| Formula | System | Theory | Remark | Result |
|---|---|---|---|---|
| amorphous SiO2 film surface with an areal OH density of 4.1/nm² | reaction O-H* + AlMe2(OiPr) → O-AlMe2* + iPrOH (AlMe2(OiPr) = isopropoxodimethylaluminium) at a full inhibitor layer of bis(dimethylamino)dimethylsilane (bound by SiMe2(NMe2)2 + H* → SiC4H12N* + C2H7N; 2.1 per nm²), less one molecule per cell,, supercell area 1.45 nm², p_gas = 10 Pa | transition-state theory on ωB97M-V//r2SCAN+rVV10 | not checked against measurements; one patch of a glass that a learned potential made; the reference layer relaxed to a lower form; the slab has a lower form; with estimated vibrations | activation energy of the reaction from the adsorbed state, from the local Arrhenius slope at 250 °C 0.74 eV; log10 k_fwd (k_fwd in s⁻¹, adsorbed reactant) at 250 °C 5.9; log10(k_rev/s⁻¹) at 250 °C 4.6; Arrhenius activation energy for desorption of the gaseous product at 250 °C 1.33 eV; base-10 logarithm of the product desorption rate constant in s⁻¹ at 250 °C 4.2; base-10 logarithm of the reactive sticking coefficient, 250 °C -0.1 |
| amorphous Si3N4 with 4.3 NH2 and 4.3 NH per nm² | reaction N-H* + TiCl4 → N-TiCl3* + HCl at a full inhibitor layer of acetylacetone (enol) (bound by Hacac + NH2* → C5H7O2* + NH3; 3.4 per nm²), less one molecule per cell,, 1.16 nm² cell, gas at 10 Pa | transition-state theory on optB88-vdW//r2SCAN+rVV10 | not checked against measurements; its edge-sharing tetrahedra may be unusually reactive; one patch of a glass that a learned potential made; the slab has a lower form; with estimated vibrations | activation energy of the reaction from the adsorbed state, from the local Arrhenius slope at 250 °C 2.05 eV; log10 k_fwd (k_fwd in s⁻¹, adsorbed reactant) at 250 °C -6.7; log10(k_rev/s⁻¹) at 250 °C 11.4; base-10 logarithm of the reactive sticking coefficient, 250 °C -14.3 |